[DFT-LDA] As4 Br3 I1 W4 (space group Pm) (remark: doubtful: it includes the strain energy of another functional's geometry): mixing energy relative to WAsI and WAsBr in the Pm structure = 5.815 meV per atom
[r2SCAN+D4] InSb3Te6 (space group Cm), neutral Te vacancy (site 5 of 6), 30-atom cell, from the pure elements (remark: doubtful: it includes the strain energy of another functional's geometry): energy of formation = 1.57 eV